{"compound": "TaTiCo3Cu", "space_group": "R3m", "system": "+0.8% uniaxial strain along [0001]", "method": "r²SCAN", "average transverse strain [%]": -0.217}
{"compound": "Ge3Si3N8", "space_group": "R3", "system": "+1.5% uniaxial strain along [0001]", "method": "HSE", "average transverse strain [%]": -0.282}